Task: estimate the HISS result for LaYSbP (No. 160).
Answer: C33 121.7 GPa, C44 59.59 GPa, Hill-averaged Poisson ratio 0.237, polycrystalline longitudinal sound velocity 4.898 km s⁻¹, polycrystalline transverse sound velocity 2.874 km s⁻¹ and Debye temperature from elastic wave velocities 310.4 K

Task: estimate the DFT-PBEsol result for Hf3TaAl2C2 (P-3m1).
Answer: formation energy from the elements -0.70 eV atom⁻¹

Q: What does DFT-PBEsol give for ordered CdS0.8Se0.2 (No. 87) (uniaxial [001] strain of -1%)?
A: The reflectivity R(λ = 589 nm) is 32.14 %, the RI at 589 nm is 3.605, the k at 589 nm is 0.207, the RI at 193 nm is 1.427 and the k at 193 nm is 2.038.

Q: What does DFT (r2SCAN) give for Cd3Zn2Te5 (Cm) (-0.8% biaxial strain in the (100) plane)?
A: The unit-cell parameter a is 14.99 Å, the b-axis lattice constant is 4.459 Å, the c lattice constant is 10.96 Å, the calculated density is 5.718 g/cm³, the average nearest-neighbor distance ⟨dNN⟩ is 2.698 Å and the min. Zn–1NN distance is 2.637 Å.

Task: estimate the PBEsol+DMFT result for MgTaCo2 (No. 225).
Answer: computed energy gap 0.00 eV

Task: estimate the PET-MAD-S 1.6 (machine-learned potential) result for lead(II) telluride (No. 63).
Answer: Debye temperature from elastic wave velocities 160.8 K
Experiment gives PbTe (cubic, Fm-3m) a Debye temperature of 125 K (single crystal).

Q: What does DFT-PBEsol give for Ir6CoNi (No. 12) (parallel spins) (remark: doubtful)?
A: The net spin moment is 0.16 μB per atom.

Q: What does r2SCAN+D3(BJ) give for TaPt3Se8 (No. 12) (P = 8 GPa)?
A: The density of states within about 0.4 eV of the Fermi energy is 0.317 states/eV per atom.

Q: What does PBEsol+DMFT give for KRuBi2O6 (No. 146) (-3.6% biaxial strain parallel to (0001))?
A: The largest local d moment surviving at long times in the paramagnet is 1.703 μ_B and the maximum instantaneous local moment of a d shell is 2.178 μ_B.

Task: estimate the DFT-PBEsol result for ScAuAl (No. 189).
Answer: formation energy from the elements -0.81 eV atom⁻¹

Q: What does SG4 give for CsY2TlS4 (No. 187)?
A: The bulk modulus K is 47 GPa.

Q: What does DFT-PBEsol give for ordered Sr0.8Ba0.2O (No. 87)?
A: The bulk modulus K is 89 GPa.